Calculated properties

When KCo2F6 [Cm, monoclinic] is calculated with r2SCAN+U, the volume is 15.3 Å³/atom.

We ran DFT-PBE on Cs2HfO3 [Cmcm, orthorhombic] and found that its density is 6.13 g/cm³, its energy above competing phases is -67 meV/atom and its cohesive energy is 5.32 eV/atom.

When KAgO [Cmc21, orthorhombic] is calculated with DFT-r2SCAN, the density is 3.64 g/cm³, the energy above competing phases is 65 meV/atom and the cohesive energy is 3.01 eV/atom. In the lab, KAgO (tetragonal, I-4) shows a density of 4.01 g/cm³ (directly measured density).

We ran DFT-HSE06 on LuY2O4F [C2/m, monoclinic] and found that its theoretical band gap is 5.14 eV.

We ran r2SCAN+rVV10 on K2Ni3S4 [Fddd, orthorhombic] and found that its formation energy is -0.86 eV/atom.

When Cs2CrO2 [Cmcm, orthorhombic] is calculated with DFT-r2SCAN, the largest atomic moment is 2.77 μB, the magnetisation is 0.00 T and the lead of parallel spins over the best other order is -14 meV per magnetic atom.

We ran DFT-r2SCAN on Na5Bi3O10 [C2/m, monoclinic] and found that its theoretical least direct gap is 1.14 eV.

When LiScSe2 [Pm, monoclinic] is calculated with r2SCAN+rVV10, the formation energy is -1.80 eV/atom.

We ran the learned potential PET-MAD, at its own relaxed structure and not DFT's on PdCuAuCd [P4/nmm, tetragonal] and found that its volume in a learned potential, at its own relaxed structure is 15.99 Å³ per atom, its formation energy in a learned potential, at its own relaxed structures is -0.196 eV per atom and its energy above rivals in a learned potential, at its own relaxed structures is 64 meV per atom.

We ran DFT-r2SCAN on K5Tl3Gd2O10 [R-3m] and found that its magnetic moment is 0.00 μB/atom.

When Na2In3Pb [R-3m, rhombohedral] is calculated with DFT-r2SCAN, the density is 5.76 g/cm³, the cohesive energy is 2.18 eV/atom and the states at Fermi level is 0.46 per eV per atom.

We ran derived from spin-polarised G0W0@HSE06 on NaCrO2 [I-4, tetragonal] (start: HSE06) and found that its widening of HSE06's gap by G0W0 is 0.55 eV.